First-principles data

When the reaction Al(N(CH3)2)2(acac)* → Al(N(CH3)2)2* + acac* on Al/Cu-terminated η2-CuAl(001) (axes b < c < a) (acac: acetylacetonate) is calculated with r2SCAN+rVV10//rev-vdW-DF2 (remark: the same calculation in rev-vdW-DF2 missed its lab check; no saddle, and the path may rise further), the energy of the proposed path's top above the adsorbed reactant is 1.42 eV and the energy of the proposed path's top relative to the gas-phase reactant is -1.96 eV.

We ran RPBE//rev-vdW-DF2 on the Al(CH3)3* → Al(CH3)2* + CH3* step on a mixed Al/Ir-terminated IrAl(110) slab carrying 2.9 co-adsorbed CH2CHCH2 per nm² (slab area 1.02 × 10⁻¹⁴ cm² per cell) (remark: a bond is so stretched that an adsorbate may be little more than its pieces; an adsorbed state may be short-lived; it may split as it lands; no saddle, as the path falls straight to the products) and found that its energy of the proposed path's top above the adsorbed reactant is 0.10 eV.

When the reaction Co(tmeda)Cl2* → Co(tmeda)Cl* + Cl* on Si-terminated CoSi2(111) precovered with 6.1 I per nm² (1.49 nm² cell, tmeda: tetramethylethylenediamine) is calculated with r2SCAN+rVV10//rev-vdW-DF2 (remark: the same calculation in rev-vdW-DF2 missed its lab check on clean surfaces' barriers; an adsorbed state may be short-lived; the layer rearranges into a higher form than its reference, and a lower one may exist; the search may have missed a lower arrangement of the layer; no saddle, and the path may rise further), the energy of the proposed path's top above the adsorbed reactant is 0.09 eV.

We ran RPBE//rev-vdW-DF2 on Ir(acac)(CO)2(a) → Ir(CO)2(a) + acac(a) on Al-covered Ir(111), 11.2 Al per nm² (1.61 nm² cell, acac: acetylacetonate) (remark: the surface itself rearranges; a bond is so stretched that an adsorbate may be little more than its pieces; the layer rearranges into a higher form than its reference, and a lower one may exist; it may split as it lands; the search may have missed a lower arrangement of the layer; no saddle was found on the path) and found that its energy of the proposed path's top above the adsorbed reactant is 0.17 eV.